DFT results

DFT (PBE) run on WGeSi2O8 in P3m1 finished: formation enthalpy = -2.0 eV atom⁻¹
WC run on NbSi5C3Ge3 in P3m1 (remark: doubtful: it includes the strain energy of another functional's geometry) finished: formation enthalpy = 0.3 eV atom⁻¹
DFT (PBE) run on tantalum titanium platinum silicide (TaTi2PtSi4) in Pmmm finished: formation enthalpy = -0.4 eV atom⁻¹
PET-OMAD-S+D3(BJ) (machine-learned potential) run on Bi6Te5Se in P3m1 finished: formation enthalpy = -0.2 eV atom⁻¹